We ran DFT-HSE06 on a neutral Sr vacancy (17-fold site) in Sr3Ag8In3 (space group C2/m) (28-atom cell) and found that its mean density of states in a window of roughly ±0.4 eV centred on EF is 0.374 states/eV per atom. We ran MS-B86bl on neutral interstitial Y in rhombohedral Y8CSe3S4 (space group R-3m) (cell size N_atoms = 32) and found that its mean density of states in a window of roughly ±0.4 eV centred on EF is 0.393 states/eV per atom. When Ti4Cu4Al23Ga (space group Fmmm) is calculated with DFT-HSE06, the mean density of states in a window of roughly ±0.4 eV centred on EF is 0.252 states/eV per atom. We ran DFT-PBEsol on Mn replacing Ni in cubic Ni2Nb (space group Fd-3m) (1 out of 16) and found that its mean density of states in a window of roughly ±0.4 eV centred on EF is 1.388 states/eV per atom, its spin polarisation in the vicinity of the Fermi level is 0.02 %, its net spin magnetization integrated over the cell is 0.583 μB and its highest spin magnetic moment among all atomic sites is 1.104 μB.